Calculated properties

compound; theory; remark; single-path hop rate of a step-attached adatom along the step foot at 25 °C [s⁻¹]; single-path hop rate of a step-attached adatom along the step foot at 100 °C [s⁻¹]; single-path hop rate of a step-attached adatom along the step foot at 250 °C [s⁻¹]; single-path hop rate of a step-attached adatom along the step foot at 400 °C [s⁻¹]
one Nb adatom at the triangular-microfaceted B step of the Cu(111) surface; transition-state theory on RPBE with r2SCAN+rVV10's prefactor; "the same calculation in r2SCAN+rVV10 missed its lab check on barriers; the adatom is metastable, as it's lower once it enters or rearranges the surface; functionals disagree on its spin"; 1e+09; 4.7e+09; 2.7e+10; 6.9e+10
a single Ru adatom at a B step (with a triangular microfacet), with Sn in every third site of its edge, of Ru(0001); transition-state theory on PBEsol; "the same calculation in r2SCAN+rVV10 missed its lab check on barriers; functionals disagree on its spin; the added element's arrangement is assumed"; 1.7e-08; 0.00018; 7.1; 2500
single Nb adatom at a close-packed step of fcc Co(100); transition-state theory on r2SCAN+rVV10 with RPBE's prefactor; "this method missed its lab check on barriers; the adatom is metastable, as it's lower once it enters or rearranges the surface"; 3.7e+08; 2.1e+09; 1.5e+10; 4.6e+10
a single In adatom at a B step (with a triangular microfacet) of Rh(111); transition-state theory on r2SCAN+rVV10 with PBEsol's prefactor; "this method missed its lab check on barriers; the slab's magnetism may be an artefact"; 3.2e+06; 4.5e+07; 9.3e+08; 5e+09
lone In adatom at a square-microfaceted A step on Hf(0001); transition-state theory on PBEsol; the same calculation in r2SCAN+rVV10 missed its lab check on barriers; 1.1e+06; 2.2e+07; 6.4e+08; 4.1e+09
a single Ag adatom at an A step (with a square microfacet) of Zr(0001); transition-state theory on PBEsol; the same calculation in r2SCAN+rVV10 missed its lab check on barriers; 1.6e+07; 1.7e+08; 2.6e+09; 1.2e+10
a single Pt adatom at a B step (with a triangular microfacet) of Al(111); transition-state theory on PBEsol with r2SCAN+rVV10's prefactor; "the same calculation in r2SCAN+rVV10 missed its lab check on barriers; the adatom is metastable, as it's lower once it enters or rearranges the surface; the prefactor is assumed, and may be tenfold off"; 6600; 340000; 3e+07; 3.7e+08
one Zn adatom at the triangular-microfaceted B step of the Ti(0001) surface; transition-state theory on r2SCAN+rVV10 with PBEsol's prefactor; this method missed its lab check on barriers; 260000; 6.4e+06; 2.4e+08; 1.8e+09
one Ni adatom at the triangular-microfaceted B step of the Os(0001) surface; transition-state theory on r2SCAN+rVV10; this method missed its lab check on barriers; 580; 38000; 4.5e+06; 6.4e+07
single Mn adatom at a close-packed step of Ag(100); transition-state theory on RPBE with r2SCAN+rVV10's prefactor; the same calculation in r2SCAN+rVV10 missed its lab check on barriers; 1.8e+07; 2e+08; 3.3e+09; 1.6e+10
lone Bi adatom at a square-microfaceted A step on Ir(111); transition-state theory on r2SCAN+rVV10; this method missed its lab check on barriers; 140; 15000; 3.3e+06; 6.4e+07
a single Al adatom at a B step (with a triangular microfacet) of Re(0001); transition-state theory on RPBE with r2SCAN+rVV10's prefactor; the same calculation in r2SCAN+rVV10 missed its lab check on barriers; 1.4e+07; 1.7e+08; 3e+09; 1.5e+10